- reaction of H2O with Si(OH)(GeH3)2(SiH3) in water to give Si(OH)2(GeH3)(SiH3) and GeH4, 1 molar in pure water, molecules treated as undissociated, explicit solvent omitted: DLPNO-CCSD(T)/CBS//B3LYP-D4 plus ωB97M-V/SMD solvation (remark: checked against only a few measurements) Gibbs energy of reaction at 25 °C -79.4 kJ/mol
- reaction of HBr with Zn(OH)(SeH)(H2O)2 in water to give ZnBr(OH)(H2O)2 and SeH2, 1 molar in pure water, molecules treated as undissociated, explicit solvent omitted: PBE0-D3(BJ)/SMD//B3LYP-D4 (remark: checked against only a few measurements) Gibbs energy of reaction at 25 °C -53.9 kJ/mol
- the aqueous reaction HF + Al(OH)2(NHAlF(OH)(H2O))(H2O) → Al(OH)2(NH2)(H2O) + AlF2(OH)(H2O), undissociated molecules at 1 mol/L in pure water, no explicit solvent: LC-ωPBE-D3(BJ)/SMD//B3LYP-D4 (remark: checked against only a few measurements; the continuum hydrates HF too weakly) Gibbs energy of reaction at 25 °C -84.1 kJ/mol
- the aqueous reaction Si(OH)3(OBF(OH)) + H2O2 → BF(OH)(OOH) + Si(OH)4, undissociated molecules at 1 mol/L in pure water, no explicit solvent: r2SCAN-D4/SMD//B3LYP-D4 (remark: checked against only a few measurements) Gibbs energy of reaction at 25 °C 7.6 kJ/mol
- H2O + Al(OH)2(NHAlF2(H2O))(H2O) = Al(OH)2(NH2)(H2O) + AlF2(OH)(H2O) (aqueous, left to right), 1 molar in pure water, molecules treated as undissociated, explicit solvent omitted: ωB97M-V/C-PCM//B3LYP-D4 (remark: checked against only a few measurements) Gibbs energy of reaction at 25 °C -25.2 kJ/mol
- aqueous reaction S(O)2(OH)(OOH) + H16OSi10 (SMILES O[Si]12[SiH2][SiH]3[SiH2][SiH]([SiH2][SiH]([SiH2]3)[SiH2]1)[SiH2]2) → H2SO4 + H16O2Si10 (SMILES O[Si]12O[SiH2][SiH]3[SiH2][SiH]([SiH2][SiH]([SiH2]3)[SiH2]1)[SiH2]2), 1 molar in pure water, molecules treated as undissociated, explicit solvent omitted: PBE0-D3(BJ)/SMD//B3LYP-D4 (remark: checked against only a few measurements) Gibbs energy of reaction at 25 °C -494.6 kJ/mol
- aqueous reaction H6F2O4Si4 (SMILES F[Si]1(F)O[SiH2]O[SiH2]O[SiH2]O1) + H3PO4 → SiF2(OP(O)(OH)2)(OSiH2OSiH2OSiH2OH), 1 molar in pure water, molecules treated as undissociated, explicit solvent omitted: LC-ωPBE-D3(BJ)/SMD//B3LYP-D4 (remark: checked against only a few measurements) Gibbs energy of reaction at 25 °C 32.2 kJ/mol
- reaction of Si(CH3)2(CH2Cl)(OSiH3) with HF in water to give SiF(CH3)2(CH2Cl) and SiH3(OH), 1 molar in pure water, molecules treated as undissociated, explicit solvent omitted: ωB97M-V/C-PCM//B3LYP-D4 (remark: checked against only a few measurements) Gibbs energy of reaction at 25 °C -27.6 kJ/mol
- the aqueous reaction H2O2 + Si(OH)3(Si(OH)3) → H2O + Si(OH)3(OSi(OH)3), undissociated molecules at 1 mol/L in pure water, no explicit solvent: ωB97M-V/SMD//B3LYP-D4 (remark: checked against only a few measurements) Gibbs energy of reaction at 25 °C -589.3 kJ/mol, electronic energy of reaction -610.1 kJ/mol
- reaction of H2O with TiF3(NH2) in water to give NH3 and TiF3(OH), 1 molar in pure water, molecules treated as undissociated, explicit solvent omitted: ωB97M-V/SMD//B3LYP-D4 (remark: checked against only a few measurements) Gibbs energy of reaction at 25 °C -52.6 kJ/mol, electronic energy of reaction -44.9 kJ/mol
- the aqueous reaction HBr + Al(OH)2(AsH2)(H2O) → AsH3 + AlBr(OH)2(H2O), undissociated molecules at 1 mol/L in pure water, no explicit solvent: ωB97M-V/SMD//B3LYP-D4 (remark: checked against only a few measurements) Gibbs energy of reaction at 25 °C -122.7 kJ/mol, electronic energy of reaction -122.7 kJ/mol
- reaction of HCl with Ge(OH)(OGeH3)3 in water to give GeH3(OH) and GeCl(OH)(OGeH3)2, 1 molar in pure water, molecules treated as undissociated, explicit solvent omitted: ωB97M-V/C-PCM//B3LYP-D4 (remark: checked against only a few measurements) Gibbs energy of reaction at 25 °C -25.7 kJ/mol
- reaction of NH2OH with GeH(SiH3)3 in water to give GeH(ONH2)(SiH3)2 and SiH4, 1 molar in pure water, molecules treated as undissociated, explicit solvent omitted: PBE0-D3(BJ)/SMD//B3LYP-D4 (remark: checked against only a few measurements) Gibbs energy of reaction at 25 °C 27.6 kJ/mol
- aqueous reaction between SiF3(Si(GeH3)(SiH3)2) and H2O yielding SiF3(OH) plus SiH(GeH3)(SiH3)2, 1 molar in pure water, molecules treated as undissociated, explicit solvent omitted: LC-ωPBE-D3(BJ)/SMD//B3LYP-D4 (remark: checked against only a few measurements) Gibbs energy of reaction at 25 °C -90.1 kJ/mol
- reaction H3PO4 + Al(NH2)2(NH3)(NHAl(NH2)2(NH3)) ⟶ P(O)(OH)2(OAl(NH2)2(NH3)) + Al(NH2)3(NH3) (aqueous), 1 molar in pure water, molecules treated as undissociated, explicit solvent omitted: ωB97M-V/SMD//B3LYP-D4 (remark: checked against only a few measurements) Gibbs energy of reaction at 25 °C -157.6 kJ/mol, electronic energy of reaction -160.7 kJ/mol
- aqueous reaction C6H16Si4 (SMILES C1[SiH]2C[SiH]3C[SiH]1C[SiH](C2)C3) + H2O → C6H18OSi4 (SMILES C[SiH]1C[SiH]2C[SiH](O)C[SiH](C1)C2), 1 molar in pure water, molecules treated as undissociated, explicit solvent omitted: LC-ωPBE-D3(BJ)/SMD//B3LYP-D4 (remark: checked against only a few measurements) Gibbs energy of reaction at 25 °C -47.1 kJ/mol
- reaction of CH3C(O)OOH with SiF2(OH)(CH3) in water to give CH3COOH and SiF2(OH)(OCH3), 1 molar in pure water, molecules treated as undissociated, explicit solvent omitted: DLPNO-CCSD(T)/CBS//B3LYP-D4 plus ωB97M-V/SMD solvation (remark: checked against only a few measurements) Gibbs energy of reaction at 25 °C -327.0 kJ/mol
- aqueous reaction H3PO4 + Y(OH)2(OYF2(H2O))(H2O) → YF2(OP(O)(OH)2)(H2O) + Y(OH)3(H2O), 1 molar in pure water, molecules treated as undissociated, explicit solvent omitted: DLPNO-CCSD(T)/CBS//B3LYP-D4 plus ωB97M-V/SMD solvation (remark: checked against only a few measurements) Gibbs energy of reaction at 25 °C -27.0 kJ/mol
- the aqueous reaction H2O + Ga(OH)2(NHGaCl2(H2O))(H2O) → Ga(OH)2(NH2)(H2O) + GaCl2(OH)(H2O), undissociated molecules at 1 mol/L in pure water, no explicit solvent: PBE0-D3(BJ)/SMD//B3LYP-D4 (remark: checked against only a few measurements) Gibbs energy of reaction at 25 °C 5.1 kJ/mol
- the aqueous reaction SiHF2(SiH3) + S(O)2(OH)(OOH) → SiHF2(OSiH3) + H2SO4, undissociated molecules at 1 mol/L in pure water, no explicit solvent: r2SCAN-D4/SMD//B3LYP-D4 (remark: checked against only a few measurements) Gibbs energy of reaction at 25 °C -556.8 kJ/mol
- aqueous reaction NH2OH + H16OSi10 (SMILES O[Si]12[SiH2][SiH]3[SiH2][SiH]([SiH2][SiH]([SiH2]3)[SiH2]1)[SiH2]2) → H19NO2Si10 (SMILES NO[Si]1(O)[SiH2][SiH]2[SiH2][SiH]([SiH3])[SiH2][SiH]([SiH2]2)[SiH2]1), 1 molar in pure water, molecules treated as undissociated, explicit solvent omitted: ωB97M-V/C-PCM//B3LYP-D4 (remark: checked against only a few measurements) Gibbs energy of reaction at 25 °C -48.7 kJ/mol
- the aqueous reaction NH2OH + SiH(SiH3)(OSiH3)2 → SiH(ONH2)(OSiH3)2 + SiH4, undissociated molecules at 1 mol/L in pure water, no explicit solvent: PBE0-D3(BJ)/SMD//B3LYP-D4 (remark: checked against only a few measurements) Gibbs energy of reaction at 25 °C -97.2 kJ/mol
- the aqueous reaction HOCl + SiH3(GeH3) → HCl + GeH2(OH)(SiH3), undissociated molecules at 1 mol/L in pure water, no explicit solvent: LC-ωPBE-D3(BJ)/SMD//B3LYP-D4 (remark: checked against only a few measurements) Gibbs energy of reaction at 25 °C -271.1 kJ/mol
- aqueous-phase process H3PO4 + Si(SiH3)3(NHSiH3) → SiH3(NH2) + Si(SiH3)3(OP(O)(OH)2), 1 molar in pure water, molecules treated as undissociated, explicit solvent omitted: DLPNO-CCSD(T)/CBS//B3LYP-D4 plus ωB97M-V/SMD solvation (remark: checked against only a few measurements) Gibbs energy of reaction at 25 °C -24.9 kJ/mol